Simulation summary

## TiTe3 in P21/m
r2SCAN+rVV10 results
volume: 27.2 Å³/atom

## YAlO3 in Pnma
r2SCAN0 results
remark: without LO-TO splitting
top optical phonon: 765 cm-1

## monoclinic NaSb in P21/c
HSE06 hybrid DFT results
calculated least direct gap: 1.10 eV
density: 4.03 g/cm³
energy above competing phases: -31 meV/atom
expt.: band gap = 0.82 eV, density = 4.03 g/cm³ (monoclinic, calculated density)

## monoclinic Cu2GaAlSe2S2 in C2
DD-RSH-CAM with spin-orbit coupling results
calculated excess of the least direct gap over the band gap by DD-RSH-CAM: 0.00 eV

## MgGeAs2 in I-42d
r2SCAN meta-GGA results
energy of formation: -0.36 eV/atom

## (131)-oriented orthorhombic Ba4P2O surface in Cmce
r2SCAN+rVV10 results
surface energy: 0.64 J/m2

## triclinic AgZn3InS5 in P1, temperature: 300, mass of: Ag, mass: 63.5
Boltzmann equation in r2SCAN, with Ag's mass set to 63.5 results
share of the lattice thermal conductivity that is tunnelling between modes at 300 K by the Boltzmann equation in r2SCAN, with one element's mass changed: 3.00 %
share of the heat-carrying phonons' scattering that is by four-phonon collisions at 300 K by the Boltzmann equation in r2SCAN, with one element's mass changed: 25.0 %
free path beyond which half of the heat is carried at 300 K by the Boltzmann equation in r2SCAN, with one element's mass changed: 211.7 nm
lattice thermal conductivity along a at 300 K by the Boltzmann equation in r2SCAN, with one element's mass changed: 6.54 W/(m K)
lattice thermal conductivity along b at 300 K by the Boltzmann equation in r2SCAN, with one element's mass changed: 5.69 W/(m K)
lattice thermal conductivity along c at 300 K by the Boltzmann equation in r2SCAN, with one element's mass changed: 5.71 W/(m K)

## trigonal Sr3Ga3Ge2TaO14 in P321
a fit to the RPA's screening (on r2SCAN's bands) results
inverse range of the screening: 1.39 Å⁻¹

## PbHgSe in Cmme
DFT-LDA results
volume: 26.1 Å³/atom

## monoclinic MnAsO4 in P21/c
HSE06 hybrid DFT results
calculated least direct gap: 3.11 eV
calculated band gap with spin-orbit coupling: 3.11 eV

## Heusler Rh2MnSn in Fm-3m
r2SCAN meta-GGA results
mean ε2 of the transitions between bands from 800 to 2500 nm: 18.5
mean absorption of a small sphere in water from 700 to 1350 nm: 7.8 μm² per μm³
mean absorption of a small sphere in water from 400 to 700 nm: 15.6 μm² per μm³

## Ho3SiS2 in Immm
Meep, on r2SCAN results
wire-grid extinction ratio at 365 nm: 19.0 dB
wire-grid transmittance at 365 nm: 67 %